Computed values

Ta2O5 (Pmmn, #59), As dopant on an O site (site 1 of 3), dopant: As, 5% | DFT-r2SCAN | cell spin magnetic moment 1 μ_B | maximum atom-resolved spin moment 0.453 μ_B
SnSi4Ge4C (P1, #1) | DFT-HSE06 | volume 19.9 Å³/atom
Y2Rh3GaGe4 (P-4m2), Pb substituting for Ga, 1 in 4 | HISS | density of electronic states g(E) within roughly 0.4 eV on either side of the Fermi level 0.319 states/eV per atom
La6GeAs3S2 (P-1, #2) | DFT (LDA) | density of electronic states g(E) within roughly 0.4 eV on either side of the Fermi level 0.281 states/eV per atom
SrRhCoSi2(100) (I-4m2, #119), thickness t = 8.0 Å | DFT-r2SCAN | E_vac − EF 3.88 eV
LiScTi2O6 (Pmc21), Pb substituting for Li, 1 in 4 | r2SCAN+rVV10 | cell spin magnetic moment 1 μ_B | maximum atom-resolved spin moment 0.131 μ_B
Ba2ZnGa4Ge3 (P-4m2, #115), neutral antisite Zn on the Ge sublattice (4-fold site), 30-atom supercell, referenced to the pure elements | DFT-PBEsol | E_f 0.00 eV
Mg3La4Y (P4/mmm, #123), Lu dopant on an Y site, substituted fraction x = 1/4 | DFT-HSE06 | density of electronic states g(E) within roughly 0.4 eV on either side of the Fermi level 0.968 states/eV per atom
rock-salt InSe (Fm-3m), (001) surface, 8.7 Å film | DFT (LDA) (remark: doubtful: it includes the strain energy of another functional's geometry) | specific surface energy 0.42 J/m2
AlSnS2(100) (I4/mcm, #140), thickness t = 3.9 Å | r2SCAN+SOC | calculated energy band gap 0.00 eV
Pb4SnSSe4 (C2/m, #12) | DFT-HSE06 | volume 28.4 Å³/atom
TaSn2 (I4/mcm, #140), Al dopant on a Sn site, substituted fraction x = 1/16 | SevenNet-0 (machine-learned potential) | energy of substitution 0.07 eV
K2SbBr5(001) (C2, #5), thickness t = 15.7 Å | DFT-PBEsol | EA 4.08 eV
Ni3P(001) (Cmcm, #63), thickness t = 16.4 Å | OFR2 | E_vac − EF 4.06 eV
TaNbW2S8 (P3m1, #156) | rVV10 | density of electronic states g(E) within roughly 0.4 eV on either side of the Fermi level 0.359 states/eV per atom
Ti2NiB2 (P4/mbm, #127), Al dopant on a Ni site, substituted fraction x = 1/8 | HISS | density of electronic states g(E) within roughly 0.4 eV on either side of the Fermi level 0.273 states/eV per atom
Hf2RuPdBi2 (I-42d, #122) | PET-OMat-S (machine-learned potential) | elastic stiffness c44 46.39 GPa | VRH Poisson's ratio 0.322 | polycrystalline longitudinal elastic wave velocity vl 3.798 km/s | polycrystalline shear wave velocity 1.948 km/s | Debye temperature ΘD from the average sound velocity 230.4 K
Ge2Si10H3, sheet, Br substitution at the outermost H sites | sX-LDA | calculated energy band gap 0.81 eV
La2Co2Si (R-3m, #166), Mn dopant on a Co site, substituted fraction x = 1/14 | DFT-PBEsol | density of electronic states g(E) within roughly 0.4 eV on either side of the Fermi level 1.075 states/eV per atom | spin polarization around the Fermi energy -2.40 % | cell spin magnetic moment 1.277 μ_B | maximum atom-resolved spin moment 1.839 μ_B
Co2TlSe2(101) (I4/mmm, #139), thickness t = 10.9 Å | DFT-HSE06 | calculated energy band gap 0.00 eV
UV2O6 (P-31m, #162), Nb dopant on a vanadium site, dopant: Nb, 25% | PBEsol+SOC | cell spin magnetic moment 7.466 μ_B | maximum atom-resolved spin moment 1.708 μ_B | highest atom-resolved orbital moment mL in absolute value 1.452 μ_B
SrMg2In9 (P4/mmm), Li substituting for Mg, 1 in 8 | DFT-PBEsol (remark: doubtful) | energy of substitution -0.37 eV
CaPtGa5 (P4/mmm, #123), Zn dopant on a Ga site (12-fold site), substituted fraction x = 1/20 | r2SCAN+SOC | energy of substitution 0.18 eV
Ti4S6TeSe (Cm) | r2SCAN+D3(BJ) | avg. distance from Se to its 3 NNs 2.562 Å | avg. distance from Te to its 3 NNs 2.762 Å
CaMgLa2 (P4/mmm, #123) | DFT-HSE06 | density of electronic states g(E) within roughly 0.4 eV on either side of the Fermi level 0.830 states/eV per atom
Ca2MgO3(11-20) (P-3m1, #164), thickness t = 6.5 Å | DFT-HSE06 | specific surface energy 1.46 J/m2
η2-AlCu (C2/m), Bi substituting for Al (next to 5 Al and 6 Cu), 1 in 15 | rev-vdW-DF2 (remark: doubtful: it includes the strain energy of another functional's geometry) | energy of substitution 1.87 eV
D019 WIr3, Ge dopant on a W site, substituted fraction x = 1/6 | PET-MAD-S 1.6 (machine-learned potential) | energy of substitution 1.27 eV
LaMnRuP2(100) (I-4m2, #119), thickness t = 8.0 Å | DFT-r2SCAN (remark: doubtful: it includes the strain energy of another functional's geometry) | specific surface energy 1.27 J/m2
Ca2Ag2Te2ICl (C2/m, #12) | rev-vdW-DF2 | average electron effective mass 0.26 m_e
TiV2Mn(100) (Immm, #71), thickness t = 8.8 Å | BEEF-vdW | density of electronic states g(E) within roughly 0.2 eV on either side of the Fermi level 1.059 states/eV per atom | spin polarization around the Fermi energy 20.42 % | maximum atom-resolved spin moment 2.927 μ_B
Ta2MoMn (P4/mmm), (110) surface, 11.0 Å film | DFT-r2SCAN | average nearest-neighbour interatomic distance 2.625 Å | film thickness measured between the outermost atomic centers 9.011 Å | min. internuclear distance 2.506 Å